Simulation summary

amorphous In-Ga-Zn oxide (In:Ga:Zn = 2:2:1), O atom (bonded to 3 Ga; 3.24 Å from the defect) at interstitial H (charge -1; as a hydroxyl; nearest metals Zn at 2.4 Å, Ga at 2.5 Å, In at 2.5 Å, In at 3.0 Å and Ga at 3.2 Å) by LAK on r2SCAN geometries (remark: such values missed their lab check; a learned potential made the glass; it may ionize in a larger cell; metals trap two of the electrons, and in HSE06 such forms are almost never as stable as charge +1) => quadrupole coupling C_Q of ¹⁷O 5.45 MHz
InGaZnO4 (amorphous), O atom (bonded to 2 In and 2 Ga at 1.89 to 2.31 Å), pristine, quenched model 2 by LAK on r2SCAN geometries (remark: such values missed their lab check; a learned potential made the glass) => quadrupole coupling C_Q of ¹⁷O -2.24 MHz
amorphous InZnO_x (In/Zn = 1/2), O atom (bonded to 2 In and 2 Zn; 2.43 Å from the defect) at an O vacancy (charge +2; the missing O was bonded to 3 In and 2 Zn; nearest metals Zn at 2.2 Å, In at 2.4 Å, In at 2.4 Å, Zn at 2.4 Å and In at 2.6 Å) by HSE06 on r2SCAN geometries (remark: such values missed their lab check; a learned potential made the glass; the sign means little, as η is near 1) => quadrupole coupling C_Q of ¹⁷O -1.69 MHz
amorphous In-Ga oxide (In:Ga = 1:1), O atom (bonded to 2 In and 1 Ga; 3.42 Å from the defect) at an O vacancy (charge +2; the missing O was bonded to 2 In and 1 Ga; nearest metals In at 2.2 Å, In at 2.2 Å, Ga at 2.3 Å, Ga at 3.5 Å and Ga at 3.5 Å) by HSE06 on r2SCAN geometries (remark: such values missed their lab check; a learned potential made the glass) => quadrupole coupling C_Q of ¹⁷O 5.88 MHz
amorphous InGaO_x (In/Ga = 2/1), O atom (bonded to 3 In and 1 Ga; 3.08 Å from the defect) at interstitial H (charge +1; as a hydroxyl; nearest metals Ga at 2.4 Å, In at 2.7 Å, Ga at 2.8 Å, Ga at 3.0 Å and In at 3.2 Å) by HSE06 on r2SCAN geometries (remark: such values missed their lab check; a learned potential made the glass) => quadrupole coupling C_Q of ¹⁷O 2.78 MHz
amorphous InGaZnO_x (In/Ga/Zn molar ratio 2/1/2), O atom (bonded to 2 Ga and 1 Zn; 3.71 Å from the defect) at an O vacancy holding one H (charge -1; as H on metal; the missing O was bonded to 1 In, 1 Ga and 1 Zn; nearest metals Ga at 1.9 Å, Zn at 1.9 Å, In at 2.2 Å, In at 3.5 Å and Ga at 3.5 Å) by r²SCAN (remark: such values missed their lab check; a learned potential made the glass; it may ionize in a larger cell; metals trap two of the electrons, and in HSE06 such forms are almost never as stable as charge +1) => quadrupole coupling C_Q of ¹⁷O 4.14 MHz, field-gradient asymmetry η 0.20
amorphous InGaZnO_x (In/Ga/Zn molar ratio 1/3/2), O atom (neighbours Ga at 1.90 Å (which has 3 O), Ga at 1.91 Å (4 O), Zn at 2.17 Å (5 O), In at 2.19 Å (5 O); 2.96 Å from the defect) at an O vacancy (charge 0; the missing O was bonded to 1 In and 2 Ga; nearest metals Ga at 1.5 Å, Ga at 1.6 Å, In at 2.7 Å, Zn at 3.3 Å and In at 3.5 Å) by r²SCAN (remark: such values missed their lab check; a learned potential made the glass; the sign means little, as η is near 1) => quadrupole coupling C_Q of ¹⁷O -3.15 MHz, field-gradient asymmetry η 0.86
amorphous InGaZnO_x (In/Ga/Zn molar ratio 4/1/1), O atom (bonded to 3 In and 1 Zn; 3.36 Å from the defect) at interstitial H (charge +1; as a hydroxyl; nearest metals In at 2.7 Å, In at 2.7 Å, In at 2.8 Å, In at 3.0 Å and In at 3.1 Å) by LAK on r2SCAN geometries (remark: such values missed their lab check; a learned potential made the glass; the structure isn't a minimum in HSE06; includes a lasting rearrangement of the glass) => quadrupole coupling C_Q of ¹⁷O -1.14 MHz
amorphous InGaO_x (In/Ga = 1/2), O atom (bonded to 3 Ga at 1.83 to 1.95 Å), pristine, quenched model 1 by LAK on r2SCAN geometries (remark: such values missed their lab check; a learned potential made the glass) => quadrupole coupling C_Q of ¹⁷O 4.07 MHz
Ga2O3 (amorphous), O atom (bonded to 3 Ga; 3.22 Å from the defect) at an O vacancy (charge +2; the missing O was bonded to 3 Ga; nearest metals Ga at 1.9 Å, Ga at 2.0 Å, Ga at 2.1 Å, Ga at 2.7 Å and Ga at 2.9 Å) by HSE06 on r2SCAN geometries (remark: such values missed their lab check; a learned potential made the glass; the sign means little, as η is near 1) => quadrupole coupling C_Q of ¹⁷O 4.95 MHz
amorphous InGaZnO_x (In/Ga/Zn molar ratio 5/1/6), O atom (bonded to 2 In and 1 Ga at 1.84 to 2.16 Å), pristine, quenched model 4 by r2SCAN with semicore states (remark: such values missed their lab check; a learned potential made the glass) => quadrupole coupling C_Q of ¹⁷O 5.04 MHz
amorphous In-Ga-Zn oxide (In:Ga:Zn = 10:1:1), O atom (bonded to 4 In; 2.96 Å from the defect) at an O vacancy holding two H (charge 0; as two H on metals; the missing O was bonded to 4 In; nearest metals In at 2.1 Å, In at 2.2 Å, In at 2.3 Å, In at 2.3 Å and In at 3.4 Å) by LAK on r2SCAN geometries (remark: such values missed their lab check; a learned potential made the glass) => quadrupole coupling C_Q of ¹⁷O 1.09 MHz
amorphous InGaZnO_x (In/Ga/Zn molar ratio 4/2/3), O atom (bonded to 2 In and 1 Ga; to 3 In and 1 Ga without the defect; 3.36 Å from the defect) at interstitial H (charge -1; as a hydroxyl; nearest metals Zn at 2.5 Å, In at 2.7 Å, In at 2.7 Å, In at 2.9 Å and Ga at 3.1 Å) by HSE06 on r2SCAN geometries (remark: such values missed their lab check; a learned potential made the glass; it may ionize in a larger cell; metals trap two of the electrons, and in HSE06 such forms are almost never as stable as charge +1; the sign means little, as η is near 1) => quadrupole coupling C_Q of ¹⁷O 4.15 MHz
amorphous InZnO_x (In/Zn = 1/3), O atom (bonded to 1 In and 3 Zn; 3.05 Å from the defect) (the higher in coupling of 2 such) at an O vacancy (charge 0; the missing O was bonded to 1 In and 3 Zn; nearest metals Zn at 1.4 Å, Zn at 1.8 Å, In at 2.0 Å, Zn at 2.5 Å and Zn at 3.1 Å) by LAK on r2SCAN geometries (remark: such values missed their lab check; a learned potential made the glass; the structure isn't a minimum in HSE06) => quadrupole coupling C_Q of ¹⁷O 2.04 MHz
amorphous InGaZnO_x (In/Ga/Zn molar ratio 2/1/3), O atom (bonded to 1 In and 3 Zn at 1.90 to 2.16 Å), pristine, quenched model 2 by r²SCAN (remark: such values missed their lab check; a learned potential made the glass) => quadrupole coupling C_Q of ¹⁷O 3.35 MHz, field-gradient asymmetry η 0.75
amorphous InGaO_x (In/Ga = 3/1), O atom (bonded to 3 Ga; 3.70 Å from the defect) at interstitial H (charge -1; as a hydroxyl; nearest metals In at 2.6 Å, Ga at 2.6 Å, In at 2.8 Å, In at 2.8 Å and In at 3.1 Å) by r²SCAN (remark: such values missed their lab check; a learned potential made the glass; it may ionize in a larger cell; metals trap two of the electrons, and in HSE06 such forms are almost never as stable as charge +1; includes a lasting rearrangement of the glass) => quadrupole coupling C_Q of ¹⁷O 4.85 MHz, field-gradient asymmetry η 0.41